DFT results

compound; space group; system; functional; remark; result
BaGd2Se3; P-3m1; -; r2SCAN; not the ground state; "elastic stiffness c13 50.01 GPa; elastic stiffness c33 96.74 GPa; elastic stiffness c44 52.06 GPa; maximum atom-resolved spin moment 7.035 Bohr magnetons; VRH Poisson's ratio 0.278; longitudinal sound velocity vl (polycrystalline) 3.944 km s⁻¹"
Pd4Co3Fe8Mn; P4mm; -; PBEsol; -; "elastic stiffness c13 184.6 GPa; elastic stiffness c33 272.2 GPa; elastic stiffness c44 117.6 GPa; maximum atom-resolved spin moment 2.957 Bohr magnetons; VRH Poisson's ratio 0.322; longitudinal sound velocity vl (polycrystalline) 5.707 km s⁻¹"
SnSe2; R-3m; -; LDA; doubtful: it relaxed to a cell whose proportions differ from the given one's by over 8%; "elastic stiffness c13 21.29 GPa; elastic stiffness c33 30.67 GPa; elastic stiffness c44 10.12 GPa; VRH Poisson's ratio 0.286"
Fe2WCSn; P4/mmm; in the Fe2CrCSn lattice; PBEsol; -; "elastic stiffness c13 191.4 GPa; elastic stiffness c33 912.5 GPa; elastic stiffness c44 112.8 GPa; maximum atom-resolved spin moment 1.286 Bohr magnetons; VRH Poisson's ratio 0.305; longitudinal sound velocity vl (polycrystalline) 6.360 km s⁻¹"
Bi2ThLi2; P-3m1; -; r2SCAN; -; "elastic stiffness c13 22.34 GPa; elastic stiffness c33 64.81 GPa; elastic stiffness c44 21.84 GPa; VRH Poisson's ratio 0.239; longitudinal sound velocity vl (polycrystalline) 3.052 km s⁻¹; vt (polycrystal) 1.786 km s⁻¹"
Be2Cd3SSe4; I-4m2; -; PBEsol; -; "elastic stiffness c13 54.42 GPa; elastic stiffness c33 96.59 GPa; elastic stiffness c44 25.93 GPa; VRH Poisson's ratio 0.340; longitudinal sound velocity vl (polycrystalline) 4.251 km s⁻¹; vt (polycrystal) 2.093 km s⁻¹"
AlCuS2; P4_2/m; in the CuAlSe2 lattice; PBEsol; -; "elastic stiffness c13 -0.34 GPa; elastic stiffness c33 61.87 GPa; elastic stiffness c44 3.20 GPa; VRH Poisson's ratio 0.144; longitudinal sound velocity vl (polycrystalline) 2.377 km s⁻¹; vt (polycrystal) 1.534 km s⁻¹"
Pb2SBr2; R-3m; -; r2SCAN+rVV10; -; "elastic stiffness c13 15.07 GPa; elastic stiffness c33 27.54 GPa; elastic stiffness c44 10.13 GPa; VRH Poisson's ratio 0.289"